Simulation summary

Cr3Nb2Si (P63/mmc, no. 194), neutral Cr vacancy defect (Vac_Cr), supercell of 36 atoms by HSE06 -> DOS within ~0.4 eV of E_F 0.463 states/eV per atom
SnAgCuS2Se (P21, no. 4) by PBEsol -> heat of formation -0.27 eV per atom
Pd3Au12In (P4/mmm) by r²SCAN+SOC -> DOS within ~0.4 eV of E_F 0.303 states/eV per atom
Ga4Zn3Ba (P4/mmm, no. 123), Cd atom occupying a Ga lattice site (Cd_Ga), substituted fraction x = 1/16 by BEEF-vdW -> DOS within ~0.4 eV of E_F 0.408 states/eV per atom
SnCoTi4 (P4/mcc, no. 124), In atom occupying a Sn lattice site (In_Sn), substituted fraction x = 1/4 by r2SCAN -> substitution energy E_sub 0.39 eV
AgPrSb2 (100) surface (P4/nmm, no. 129), film thickness 4.3 Å by optB86b-vdW+U+SOC (remark: doubtful: it includes the strain energy of another functional's geometry) -> surface energy per unit area 1.05 J/m^2
AlGa5As2Sb4 (Pm, no. 6), Sn atom occupying an Al lattice site (Sn_Al), substituted fraction x = 1/4 by HSE06 -> calculated largest eigenvalue gap in the neighborhood of the Fermi level 0.429 eV, calculated energy gap between occupied and unoccupied states 0.000 eV
Mo2Nb2S5Se3 (P1, no. 1), Te atom occupying a Se lattice site (Te_Se) (site 1 of 3), substituted fraction x = 1/6 by r2SCAN (remark: doubtful: it includes the strain energy of another functional's geometry) -> substitution energy E_sub 0.70 eV
β-arsenic tritelluride (R-3m, no. 166), Cd atom occupying an As lattice site (Cd_As), substituted fraction x = 1/14 by r²SCAN+D3(BJ) -> lattice parameter along the a axis 4.048 angstrom, c lattice constant 29.79 angstrom, average distance from the dopant site to its 6 nearest neighbors 3.002 angstrom, relative change in volume per atom 0.362 %
GaZnMn2 (P4/mmm, no. 123), neutral Ga vacancy defect (Vac_Ga), pure-element reservoirs, 32-atom supercell by PBEsol -> E_f 2.79 eV
infinite-layer CuCaO2, neutral interstitial O (O_i), pure-element reservoirs, 32-atom supercell by SevenNet-0 (machine-learned potential) -> E_f 0.88 eV
Co4Rh (R-3m, no. 166) by PET-OMat-S (machine-learned potential) -> volume per atom 11.7 Å3/atom
CoCs3Cl5 (I4/mcm, no. 140) by r2SCAN -> calculated largest eigenvalue gap in the neighborhood of the Fermi level 2.175 eV, calculated energy gap between occupied and unoccupied states 2.175 eV
Ga2InTlPd8Nb4 (Fmmm, no. 69) by PBEsol -> DOS within ~0.4 eV of E_F 0.657 states/eV per atom, G_Hill 55.67 GPa, Hill Young's modulus E_H 151.1 GPa, mixing energy relative to Nb2Pd4InGa and Nb2Pd4TlGa in the Pmmm structure 1.083 meV per atom, Voigt-Reuss-Hill Poisson ratio ν_VRH 0.357, longitudinal wave speed c_L in a polycrystal 4.772 km s⁻¹
SiGe (Pmmn, no. 59), Al atom occupying a Si lattice site (Al_Si), substituted fraction x = 1/16 by HSE06 -> substitution energy E_sub 0.68 eV
Al5P4As (Cm, no. 8) by TM -> reciprocal of the direction-averaged inverse hole effective mass 0.393 mₑ